DFT results

At the RPBE on r²SCAN+rVV10 geometries level, a shorted MIM capacitor with a wurtzite Al0.67Sc0.33N(0001) dielectric and Pt(111) electrodes (8 cation planes thick, ordered alloy with zigzag chains of the rarer cation, fcc Pt strained to fit the film, abrupt single-domain model, with 1/3 N removed and 1/3 O added for each outermost cation at its top interface, polarized away from the top interface) (remark: the same calculation in HSE06 missed its lab check) shows an electron barrier height for polarization directed away from the interface of 1.80 eV, a φ_Bn at the interface where P points from the film into the electrode of 1.97 eV, a Schottky barrier for holes Φ_Bp (P away from the contact) of 1.20 eV and a Schottky barrier for holes Φ_Bp (P toward the contact) of 1.04 eV. According to HSE06 band edges on the r²SCAN+rVV10 line-up, a shorted capacitor of polar (Pca21) Hf0.5Zr0.5O2 (001) between Mo(110) electrodes (8 cation planes thick, ordered alloy, at -1% biaxial strain, bcc Mo strained to fit the film, abrupt single-domain model, polarization counted from cubic fluorite) (remark: this method missed its lab check) has an electron barrier height for polarization directed away from the interface of 2.34 eV, a φ_Bn at the interface where P points from the film into the electrode of 2.33 eV, a Schottky barrier for holes Φ_Bp (P away from the contact) of 3.45 eV and a Schottky barrier for holes Φ_Bp (P toward the contact) of 3.46 eV. According to LDA on r²SCAN+rVV10 geometries, a ferroelectric o-phase (Pca21) Hf0.5Zr0.5O2 (111) layer between two grounded Ru (0001) contacts (6 cation planes thick, ordered alloy, hcp Ru strained to fit the film, abrupt single-domain model, polarization counted from cubic fluorite, with Al in place of all the outermost cations and 1/2 O removed for each outermost cation at its top interface, polarized toward the top interface) (remark: the same calculation in HSE06 missed its lab check) has an electron barrier height for polarization directed away from the interface of 1.48 eV, a φ_Bn at the interface where P points from the film into the electrode of 1.49 eV, a Schottky barrier for holes Φ_Bp (P away from the contact) of 2.51 eV and a Schottky barrier for holes Φ_Bp (P toward the contact) of 2.51 eV. According to HSE06 band edges on the r²SCAN+rVV10 line-up, a shorted capacitor of wurtzite Al0.67Sc0.33N (0001) between Nb-ended NbN(111) electrodes (8 cation planes thick, ordered alloy with zigzag chains of the rarer cation, rock-salt NbN strained to fit the film, abrupt single-domain model) (remark: this method missed its lab check; the electrode is strained by up to 5.0%) has an electron barrier height for polarization directed away from the interface of 1.31 eV, a φ_Bn at the interface where P points from the film into the electrode of 0.70 eV, a Schottky barrier for holes Φ_Bp (P away from the contact) of 2.71 eV and a Schottky barrier for holes Φ_Bp (P toward the contact) of 3.33 eV. At the r²SCAN+rVV10 level, tetragonal (P4mm) BaTiO3(001) sandwiched between short-circuited Pt(001) electrodes (17-cation-layer film, TiO2 termination, biaxial epitaxial strain of -2%, fcc-Pt strained to the film lattice, abrupt monodomain model) (remark: the same calculation in HSE06 missed its lab check; sensitive to the k-mesh; carriers spilled into the film in r2SCAN+rVV10, so barriers and fields reflect a pinned band edge, not the interface) shows an electron barrier height for polarization directed away from the interface of 0.53 eV, a φ_Bn at the interface where P points from the film into the electrode of -0.25 eV, a Schottky barrier for holes Φ_Bp (P away from the contact) of 1.75 eV and a Schottky barrier for holes Φ_Bp (P toward the contact) of 2.53 eV. According to r²SCAN+rVV10, a shorted capacitor of polar (Pca21) Hf0.5Zr0.5O2 (001) between N-ended NbN(111) electrodes (8 cation planes thick, ordered alloy, rock-salt NbN strained to fit the film, abrupt single-domain model, polarization counted from cubic fluorite) (remark: the same calculation in HSE06 missed its lab check; an electrode reconstructed) has an electron barrier height for polarization directed away from the interface of 2.06 eV, a φ_Bn at the interface where P points from the film into the electrode of 3.47 eV, a Schottky barrier for holes Φ_Bp (P away from the contact) of 2.64 eV and a Schottky barrier for holes Φ_Bp (P toward the contact) of 1.22 eV. According to PBEsol with a finer k-mesh on r²SCAN+rVV10 geometries, a shorted capacitor of polar (Pca21) ZrO2 (111) between Si-ended NiSi2(111) electrodes (6 cation planes thick, fluorite-type NiSi2 strained to fit the film, abrupt single-domain model, polarization counted from cubic fluorite) (remark: the same calculation in HSE06 missed its lab check; the electrode is strained by up to 5.6%) has an electron barrier height for polarization directed away from the interface of 0.66 eV, a φ_Bn at the interface where P points from the film into the electrode of 0.98 eV, a Schottky barrier for holes Φ_Bp (P away from the contact) of 3.18 eV and a Schottky barrier for holes Φ_Bp (P toward the contact) of 2.86 eV. According to r²SCAN+rVV10, a ferroelectric o-phase (Pca21) Hf0.5Zr0.5O2 (001) layer between two grounded W (110) contacts (8-cation-layer monodomain film, cation-ordered, sharp interfaces, bcc W electrodes strained to the film lattice, 1/6 excess O per terminal cation at the top interface, P referenced to cubic fluorite and directed away from the top electrode) (remark: the same calculation in HSE06 missed its lab check) has an electron barrier height for polarization directed away from the interface of 1.61 eV, a φ_Bn at the interface where P points from the film into the electrode of 1.89 eV, a Schottky barrier for holes Φ_Bp (P away from the contact) of 3.00 eV and a Schottky barrier for holes Φ_Bp (P toward the contact) of 2.72 eV. At the TASK on r²SCAN+rVV10 geometries level, a ferroelectric o-phase (Pca21) HfO2 (001) layer between two grounded W (110) contacts (6-cation-layer film, bcc-W strained to the film lattice, abrupt monodomain model, polarization referenced to the cubic fluorite phase) (remark: the same calculation in HSE06 missed its lab check; the film is so thin that its interfaces distort its middle) shows an electron barrier height for polarization directed away from the interface of 2.38 eV, a φ_Bn at the interface where P points from the film into the electrode of 2.67 eV, a Schottky barrier for holes Φ_Bp (P away from the contact) of 3.52 eV and a Schottky barrier for holes Φ_Bp (P toward the contact) of 3.23 eV. According to RPBE on r²SCAN+rVV10 geometries, a shorted MIM capacitor with a wurtzite AlN(0001) dielectric and Rh(110) electrodes (film thickness 8 cation planes, face-centered cubic rhodium strained in-plane to match the film, atomically sharp interfaces, single-domain state) (remark: the same calculation in HSE06 missed its lab check) has an electron barrier height for polarization directed away from the interface of 3.13 eV, a φ_Bn at the interface where P points from the film into the electrode of 2.17 eV, a Schottky barrier for holes Φ_Bp (P away from the contact) of 1.18 eV and a Schottky barrier for holes Φ_Bp (P toward the contact) of 2.14 eV. According to TASK on r²SCAN+rVV10 geometries, a shorted capacitor of tetragonal (P4mm) BaTiO3 (001) between Ir-ended IrAl(001) electrodes (17 cation planes thick, ending in TiO2, CsCl-type IrAl strained to fit the film, abrupt single-domain model) (remark: the same calculation in HSE06 missed its lab check; the electrode is strained by up to 6.2%; carriers spilled into the film in r2SCAN+rVV10, so barriers and fields reflect a pinned band edge, not the interface) has an electron barrier height for polarization directed away from the interface of 0.36 eV, a φ_Bn at the interface where P points from the film into the electrode of -0.27 eV, a Schottky barrier for holes Φ_Bp (P away from the contact) of 2.26 eV and a Schottky barrier for holes Φ_Bp (P toward the contact) of 2.88 eV. According to HSE06 band edges on the r²SCAN+rVV10 line-up, tetragonal (P4mm) PbTiO3(001) sandwiched between short-circuited Cr(001) electrodes (thickness 17 cation planes, terminated by TiO2, body-centered cubic chromium strained to match the ferroelectric, abrupt junctions, single-domain state) (remark: this method missed its lab check; carriers spilled into the film in r2SCAN+rVV10, so barriers and fields reflect a pinned band edge, not the interface) has an electron barrier height for polarization directed away from the interface of 0.72 eV, a φ_Bn at the interface where P points from the film into the electrode of 0.17 eV, a Schottky barrier for holes Φ_Bp (P away from the contact) of 2.18 eV and a Schottky barrier for holes Φ_Bp (P toward the contact) of 2.72 eV. According to HSE06 band edges on the r²SCAN+rVV10 line-up, a tetragonal P4mm BaTiO3(001) slab between two Ni-terminated NiAl(001) contacts held at the same potential (17 cation layers, TiO2-terminated, CsCl-type NiAl strained to match the film, abrupt interfaces, single domain) (remark: this method missed its lab check; carriers spilled into the film in r2SCAN+rVV10, so barriers and fields reflect a pinned band edge, not the interface) has an electron barrier height for polarization directed away from the interface of 0.50 eV, a φ_Bn at the interface where P points from the film into the electrode of 0.13 eV, a Schottky barrier for holes Φ_Bp (P away from the contact) of 2.82 eV and a Schottky barrier for holes Φ_Bp (P toward the contact) of 3.19 eV. At the HSE06 band edges on the r²SCAN+rVV10 line-up level, a polar orthorhombic Hf0.5Zr0.5O2(001) thin film (space group Pca2_1) with copper (001) top and bottom electrodes shorted together (8 cation layers thick, ordered alloy, fcc Cu strained to match the film, abrupt interfaces, single domain, polarization relative to cubic fluorite) (remark: this method missed its lab check) shows an electron barrier height for polarization directed away from the interface of 2.30 eV, a φ_Bn at the interface where P points from the film into the electrode of 2.37 eV, a Schottky barrier for holes Φ_Bp (P away from the contact) of 3.46 eV and a Schottky barrier for holes Φ_Bp (P toward the contact) of 3.39 eV. At the LDA on r²SCAN+rVV10 geometries level, a shorted capacitor of monoclinic (P21/c) ZrO2 (001) between Ti-ended TiN(111) electrodes (8 cation planes thick, clamped to the polar phase's lattice, twofold axis a along the polar phase's long axis, rock-salt TiN strained to fit the film, abrupt single-domain model) (remark: the same calculation in HSE06 missed its lab check) shows an electron barrier height averaged over both interfaces of 0.30 eV and a (Φ_p,top + Φ_p,bottom)/2 of 3.36 eV. At the PBEsol on r²SCAN+rVV10 geometries level, a shorted MIM capacitor with a wurtzite Al0.67Sc0.33N(0001) dielectric and Al(111) electrodes (8 cation planes thick, ordered alloy with zigzag chains of the rarer cation, fcc Al strained to fit the film, abrupt single-domain model, with 2/3 N added for each outermost cation at its top interface, polarized toward the top interface) (remark: the same calculation in HSE06 missed its lab check; an electrode reconstructed) shows an electron barrier height for polarization directed away from the interface of 0.71 eV, a φ_Bn at the interface where P points from the film into the electrode of 0.72 eV, a Schottky barrier for holes Φ_Bp (P away from the contact) of 2.16 eV and a Schottky barrier for holes Φ_Bp (P toward the contact) of 2.15 eV. According to r²SCAN+rVV10, a shorted MIM capacitor with a wurtzite Al0.67Sc0.33N(0001) dielectric and Ir(111) electrodes (thickness 8 cation planes, cation-ordered alloy (zigzag chains of the less abundant cation), fcc-Ir strained in plane to the ferroelectric, atomically sharp interfaces, monodomain) (remark: the same calculation in HSE06 missed its lab check) has an electron barrier height for polarization directed away from the interface of 1.57 eV, a φ_Bn at the interface where P points from the film into the electrode of 2.01 eV, a Schottky barrier for holes Φ_Bp (P away from the contact) of 1.75 eV and a Schottky barrier for holes Φ_Bp (P toward the contact) of 1.31 eV. According to PBEsol on r²SCAN+rVV10 geometries, tetragonal (P4mm) PbTiO3(001) sandwiched between short-circuited Pt(001) electrodes (17 cation planes thick, ending in TiO2, fcc Pt strained to fit the film, abrupt single-domain model, with Hf in place of all the outermost cations at its top interface, polarized toward the top interface) (remark: the same calculation in HSE06 missed its lab check; a band edge may be pinned at the Fermi level) has an electron barrier height for polarization directed away from the interface of 0.88 eV, a φ_Bn at the interface where P points from the film into the electrode of 1.44 eV, a Schottky barrier for holes Φ_Bp (P away from the contact) of 0.85 eV and a Schottky barrier for holes Φ_Bp (P toward the contact) of 0.29 eV. At the LDA on r²SCAN+rVV10 geometries level, a tetragonal P4mm KNbO3(001) slab between two Ir-terminated IrAl(001) contacts held at the same potential (17 cation layers, NbO2-terminated, CsCl-type IrAl strained to match the film, abrupt interfaces, single domain) (remark: the same calculation in HSE06 missed its lab check; the electrode is strained by up to 6.1%; sensitive to the k-mesh; carriers spilled into the film in r2SCAN+rVV10, so barriers and fields reflect a pinned band edge, not the interface) shows an electron barrier height for polarization directed away from the interface of 0.03 eV, a φ_Bn at the interface where P points from the film into the electrode of -0.53 eV, a Schottky barrier for holes Φ_Bp (P away from the contact) of 1.49 eV and a Schottky barrier for holes Φ_Bp (P toward the contact) of 2.05 eV. At the PBEsol in Quantum ESPRESSO on r²SCAN+rVV10 geometries level, the Re(0001)/w-AlN(0001)/Re(0001) junction in short circuit (8 cation planes thick, hcp Re strained to fit the film, abrupt single-domain model) (remark: the same calculation in HSE06 missed its lab check) shows an electron barrier height for polarization directed away from the interface of 2.09 eV, a φ_Bn at the interface where P points from the film into the electrode of 2.37 eV, a Schottky barrier for holes Φ_Bp (P away from the contact) of 2.13 eV and a Schottky barrier for holes Φ_Bp (P toward the contact) of 1.85 eV. According to HSE06 band edges on the r²SCAN+rVV10 line-up, a ferroelectric o-phase (Pca21) HfO2 (001) layer between two grounded O-terminated IrO2 (100) contacts (8 cation planes thick, rutile IrO2 strained to fit the film, abrupt single-domain model, polarization counted from cubic fluorite) (remark: this method missed its lab check; the electrode is strained by up to 5.1%; the film became distorted at an interface) has an electron barrier height for polarization directed away from the interface of 4.39 eV, a φ_Bn at the interface where P points from the film into the electrode of 2.46 eV, a Schottky barrier for holes Φ_Bp (P away from the contact) of 1.72 eV and a Schottky barrier for holes Φ_Bp (P toward the contact) of 3.65 eV. At the PBEsol on r²SCAN+rVV10 geometries level, a shorted SrRuO3(001)/PbTiO3(001)/SrRuO3(001) MFM stack (tetragonal P4mm ferroelectric, SrO electrode termination) (abrupt interfaces, cubic perovskite SrRuO3 strained to match a single-domain, TiO2-terminated film of 17 cation planes, biaxial film strain -2%) (remark: the same calculation in HSE06 missed its lab check; sensitive to spin; carriers spilled into the film in r2SCAN+rVV10, so barriers and fields reflect a pinned band edge, not the interface) shows an electron barrier height for polarization directed away from the interface of 1.45 eV, a φ_Bn at the interface where P points from the film into the electrode of -0.47 eV, a Schottky barrier for holes Φ_Bp (P away from the contact) of 0.17 eV and a Schottky barrier for holes Φ_Bp (P toward the contact) of 2.08 eV. At the RPBE on r²SCAN+rVV10 geometries level, a ferroelectric o-phase (Pca21) Hf0.5Zr0.5O2 (001) layer between two grounded Ti-terminated TiN (111) contacts (8 cation planes thick, ordered alloy, rock-salt TiN strained to fit the film, abrupt single-domain model, polarization counted from cubic fluorite, with 1/6 O removed for each outermost cation at its top interface, polarized toward the top interface) (remark: the same calculation in HSE06 missed its lab check; a band edge is near the Fermi level in r2SCAN+rVV10, so carriers may spill into the film) shows an electron barrier height for polarization directed away from the interface of 0.74 eV, a φ_Bn at the interface where P points from the film into the electrode of 0.25 eV, a Schottky barrier for holes Φ_Bp (P away from the contact) of 3.39 eV and a Schottky barrier for holes Φ_Bp (P toward the contact) of 3.88 eV. At the LDA on r²SCAN+rVV10 geometries level, a shorted MIM capacitor with a wurtzite AlN(0001) dielectric and Ni(110) electrodes (film thickness 8 cation planes, face-centered cubic nickel strained in-plane to match the film, atomically sharp interfaces, single-domain state) (remark: the same calculation in HSE06 missed its lab check) shows an electron barrier height for polarization directed away from the interface of 2.97 eV, a φ_Bn at the interface where P points from the film into the electrode of 2.43 eV, a Schottky barrier for holes Φ_Bp (P away from the contact) of 1.33 eV and a Schottky barrier for holes Φ_Bp (P toward the contact) of 1.87 eV. According to r²SCAN+rVV10, a ferroelectric o-phase (Pca21) HfO2 (001) layer between two grounded B-terminated TiB2 (0001) contacts (monodomain ferroelectric 8 cation layers thick, AlB2-phase TiB2 strained to be commensurate with it, sharp interfaces, zero of polarization at cubic fluorite) (remark: the same calculation in HSE06 missed its lab check) has an electron barrier height for polarization directed away from the interface of 2.46 eV, a φ_Bn at the interface where P points from the film into the electrode of 2.97 eV, a Schottky barrier for holes Φ_Bp (P away from the contact) of 2.61 eV and a Schottky barrier for holes Φ_Bp (P toward the contact) of 2.10 eV. At the RPBE on r²SCAN+rVV10 geometries level, a shorted MIM structure with TiC(001) plates and a (001)-oriented P4mm KNbO3 insulator (17 cation planes thick, ending in KO, rock-salt TiC strained to fit the film, abrupt single-domain model) (remark: the same calculation in HSE06 missed its lab check; the electrode is strained by up to 8.1%; sensitive to the k-mesh; carriers spilled into the film in r2SCAN+rVV10, so barriers and fields reflect a pinned band edge, not the interface) shows an electron barrier height for polarization directed away from the interface of 0.18 eV, a φ_Bn at the interface where P points from the film into the electrode of -0.50 eV, a Schottky barrier for holes Φ_Bp (P away from the contact) of 1.45 eV and a Schottky barrier for holes Φ_Bp (P toward the contact) of 2.13 eV. At the RPBE on r²SCAN+rVV10 geometries level, a shorted capacitor of wurtzite Al0.67Sc0.33N (0001) between N-ended TaN(111) electrodes (8 cation planes thick, ordered alloy with zigzag chains of the rarer cation, rock-salt TaN strained to fit the film, abrupt single-domain model) (remark: the same calculation in HSE06 missed its lab check; the electrode is strained by up to 5.4%; an electrode reconstructed) shows an electron barrier height for polarization directed away from the interface of 1.21 eV, a φ_Bn at the interface where P points from the film into the electrode of 1.14 eV, a Schottky barrier for holes Φ_Bp (P away from the contact) of 1.79 eV and a Schottky barrier for holes Φ_Bp (P toward the contact) of 1.85 eV. At the PBEsol with a finer k-mesh on r²SCAN+rVV10 geometries level, a RhAl(110)/FE-ZrO2(001) (Pca2_1)/RhAl(110) junction at zero bias (short circuit) (monodomain ferroelectric 8 cation layers thick, CsCl-phase RhAl strained to be commensurate with it, sharp interfaces, zero of polarization at cubic fluorite) (remark: the same calculation in HSE06 missed its lab check) shows an electron barrier height for polarization directed away from the interface of 1.41 eV, a φ_Bn at the interface where P points from the film into the electrode of 1.56 eV, a Schottky barrier for holes Φ_Bp (P away from the contact) of 2.43 eV and a Schottky barrier for holes Φ_Bp (P toward the contact) of 2.28 eV. At the PBEsol on r²SCAN+rVV10 geometries level, a CoSi2(110)/FE-Hf0.5Zr0.5O2(001) (Pca2_1)/CoSi2(110) junction at zero bias (short circuit) (cation-ordered alloy, 8 cation planes thick, fluorite-structured CoSi2 coherently strained to the film, sharp interfaces, no domain walls, polarization with respect to cubic fluorite) (remark: the same calculation in HSE06 missed its lab check) shows an electron barrier height for polarization directed away from the interface of 1.39 eV, a φ_Bn at the interface where P points from the film into the electrode of 1.48 eV, a Schottky barrier for holes Φ_Bp (P away from the contact) of 2.69 eV and a Schottky barrier for holes Φ_Bp (P toward the contact) of 2.60 eV. According to LDA on r²SCAN+rVV10 geometries, a thin-film Al0.67Sc0.33N(0001) capacitor (wurtzite phase, SrO-terminated SrMoO3(001) electrodes, short-circuited) (8 cation planes thick, ordered alloy with zigzag chains of the rarer cation, cubic perovskite SrMoO3 strained to fit the film, abrupt single-domain model) (remark: the same calculation in HSE06 missed its lab check; an electrode reconstructed; sensitive to spin; carriers spilled into the film in r2SCAN+rVV10, so barriers and fields reflect a pinned band edge, not the interface) has an electron barrier height for polarization directed away from the interface of 1.51 eV, a φ_Bn at the interface where P points from the film into the electrode of -0.84 eV, a Schottky barrier for holes Φ_Bp (P away from the contact) of 0.22 eV and a Schottky barrier for holes Φ_Bp (P toward the contact) of 2.57 eV. According to HSE06 band edges on the r²SCAN+rVV10 line-up, a ferroelectric o-phase (Pca21) Hf0.5Zr0.5O2 (001) layer between two grounded N-terminated WN (0001) contacts (8 cation layers thick, ordered alloy, NiAs-type WN strained to match the film, abrupt interfaces, single domain, polarization relative to cubic fluorite) (remark: this method missed its lab check; the electrode is strained by up to 7.2%; the relaxation didn't fully converge; an electrode reconstructed) has an electron barrier height for polarization directed away from the interface of 1.78 eV, a φ_Bn at the interface where P points from the film into the electrode of 3.26 eV, a Schottky barrier for holes Φ_Bp (P away from the contact) of 4.03 eV and a Schottky barrier for holes Φ_Bp (P toward the contact) of 2.55 eV. At the PBEsol with a finer k-mesh on r²SCAN+rVV10 geometries level, a shorted capacitor of polar (Pca21) ZrO2 (001) between CoAl(110) electrodes (8 cation planes thick, CsCl-type CoAl strained to fit the film, abrupt single-domain model, polarization counted from cubic fluorite) (remark: the same calculation in HSE06 missed its lab check; the electrode is strained by up to 6.5%; sensitive to spin) shows an electron barrier height for polarization directed away from the interface of 1.02 eV, a φ_Bn at the interface where P points from the film into the electrode of 1.74 eV, a Schottky barrier for holes Φ_Bp (P away from the contact) of 2.83 eV and a Schottky barrier for holes Φ_Bp (P toward the contact) of 2.11 eV.